First-principles data

| Crystal | Symmetry | Case | Functional | Remark | Bulk elastic modulus [GPa] |
|---|---|---|---|---|---|
| Ba<sub>4</sub>AsTe<sub>3</sub> | Pm-3m | - | DFT-PBEsol | - | 33 |
| GdCuAl<sub>4</sub>Ge<sub>2</sub> | R-3m | - | SevenNet-l3i5 (machine-learned potential) | - | 84 |
| OsNi<sub>6</sub>Cu | P4/mmm | - | DFT-r2SCAN | - | 241 |
| Co<sub>6</sub>Li<sub>2</sub>CdSi<sub>3</sub> | Cmmm | - | PET-OMat-S (machine-learned potential) | - | 125 |
| Ag<sub>2</sub>CdSnSTe<sub>3</sub> | Cc | - | PET-OMAD-S (machine-learned potential) | - | 43 |
| Ru<sub>7</sub>Ge<sub>3</sub>Si | P-6m2 | - | MACE-MPA-0 (machine-learned potential) | - | 232 |
| TiNi<sub>2</sub>Pd | P4/mmm | - | DFT-r2SCAN | - | 206 |
| TaNb | Pmm2 | - | DFT-PBEsol | - | 195 |
| RePtS<sub>3</sub>Se | P3m1 | lattice fixed to that of TaPtS<sub>3</sub>Se | rVV10 | - | 33 |
| LaAg<sub>6</sub>Si<sub>2</sub> | P4/mmm | - | DFT-PBEsol | - | 110 |
| Lu6AsS4 | Cmcm | - | DFT-r2SCAN | - | 96 |
| Sr<sub>2</sub>AgAl | P2<sub>1</sub>/m | - | DFT-PBEsol | - | 30 |
| Ge<sub>8</sub>Si<sub>7</sub>C | R3m | - | PET-OMat-S (machine-learned potential) | - | 75 |
| TaPt<sub>2</sub>Ni | I4/mmm | - | EAM (force field) | doubtful: it relaxed to a cell whose proportions differ from the given one's by over 8% | 213 |
| TiGa<sub>7</sub> | Fm-3m | lattice fixed to that of TiAl<sub>7</sub> | DFT-r2SCAN | - | 98 |
| AgSO4 | I-4 | - | MACE-MPA-0 (machine-learned potential) | doubtful: it relaxed to a cell whose proportions differ from the given one's by over 8% | 16 |
| Li2CdSnS4 | I-42m | - | DFT-PBEsol | - | 41 |
| Ir3Zn4 | R-3m | - | DFT-PBEsol | - | 184 |
| YSc<sub>2</sub>SnC | P4/mmm | - | vdW-DF2 | - | 84 |
| CsLuZnF<sub>6</sub> | P312 | lattice fixed to that of CsScZnF<sub>6</sub> | PET-MAD-S 1.6+D3(BJ) (machine-learned potential) | - | 44 |
| Ba2OsN2 | I4/mmm | - | PET-OMat-S (machine-learned potential) | - | 59 |
| Zr<sub>6</sub>CSb | R-3 | - | SevenNet-0 (machine-learned potential) | - | 76 |
| K2Cu2TiSe4 | C222 | - | SevenNet-l3i5+D3(BJ) (machine-learned potential) | - | 33 |
| WTiCrC<sub>3</sub> | P-6m2 | P-6m2 configuration, 14% heteroatomic pairs | DFT-PBEsol | - | 320 |
| C<sub>5</sub>H<sub>5</sub>NTe<sub>3</sub> | P-1 | - | rVV10 | - | 13 |
| Ti<sub>5</sub>In<sub>3</sub> | Cmmm | - | DFT-r2SCAN | - | 108 |
| ZrPt<sub>5</sub>Ag<sub>2</sub> | I4/mmm | - | DFT-PBEsol | - | 209 |
| Au<sub>6</sub>PbBi | Pmm2 | - | DFT-r2SCAN | - | 92 |
| NiAs-type PtSn | P63/mmc | - | PET-OMat-S (machine-learned potential) | - | 121 |
| Co<sub>2</sub>AlGe | Fm-3m | - | DFT-PBEsol | - | 199 |
| CuPt<sub>4</sub>Ni<sub>3</sub> | I4/mmm | - | MACE-MPA-0 (machine-learned potential) | - | 208 |
| MnIr<sub>2</sub>Zn | Fm-3m | - | MACE-MPA-0 (machine-learned potential) | not the ground state | 222 |